Computed values

Compound, Space group, System, measured, Theory, Result
MoCrGaC, P-6m2, -, -, r2SCAN, real dielectric function ε1(633 nm) 4.6; imaginary part of the dielectric function at 633 nm 19
Zr₂TiIr₂In₃, Amm2, -, -, r2SCAN, real dielectric function ε1(633 nm) -1.1; imaginary part of the dielectric function at 633 nm 30
Rb₂PbO₃, Cmc2₁, -, "Rb2PbO3 (Pnma): density 5.69 g/cm³ (directly measured, not X-ray density)", r2SCAN, shear modulus 17.5 GPa; elastic modulus (E) 46.3 GPa; Poisson's ratio 0.32; mass density 5.78 g/cm³; bulk modulus of elasticity 43.0 GPa; elastic anisotropy index Aᵁ 1.6
Er₄Ni₁₃C₄, Cmmm, -, -, r2SCAN, bulk modulus 177 GPa
Mg₆Pd₅As, Immm, -, -, r2SCAN, average Bader volume of Mg 5.6 Å^3; average Bader volume of Pd 26.4 Å^3; average Bader volume of As 28.4 Å^3
CsSrRhO₃, C2/m, -, -, r2SCAN, magnitude of CQ(Sr) 20.2 MHz; highest NQR transition frequency for Sr 3.30 MHz
CaGaF₅, C2/c, -, -, r2SCAN, magnitude of CQ(Ga) 29.1 MHz; highest NQR transition frequency for Ga 16.3 MHz
ScPd₅Al₄, P4/mmm, -, -, r2SCAN, imaginary part of the dielectric constant due to interband transitions at 0.5 eV 61; imaginary part of the dielectric constant due to interband transitions at 0.75 eV 37; imaginary part of the dielectric constant due to interband transitions at 1 eV 23; imaginary part of the dielectric constant due to interband transitions at 1.25 eV 13; imaginary part of the dielectric constant due to interband transitions at 1.5 eV 8.3; imaginary part of the dielectric constant due to interband transitions at 2 eV 5.7
YCu₃S₃, R-3, -, "YCu3S3 (trigonal, P-3): band gap 1.78 eV (conductivity)", HSE06, theoretical smallest valence-to-conduction band separation at the same k-point 2.52 eV; theoretical band-gap energy (incl. SOC) 2.20 eV
Sr₂Ir₄Ge₃As, P-4m2, -, -, r2SCAN, reflectivity for light of wavelength 450 nm 43 %; reflectivity for light of wavelength 550 nm 51 %; reflectivity for light of wavelength 633 nm 58 %; reflectivity for light of wavelength 650 nm 59 %
La2Al3Sn3, Pmmm, 119Sn Mössbauer spectrum, -, r2SCAN, average isomer shift relative to CaSnO₃ or SnO₂ 2.27 mm/s
Ni6OF11, P1, -, -, r²SCAN+U, elastic constant C24 -18.3 GPa; elastic constant C25 0.9 GPa; elastic constant C26 -1.0 GPa; elastic constant C34 -18.5 GPa; elastic constant C35 -0.2 GPa; elastic constant C36 1.6 GPa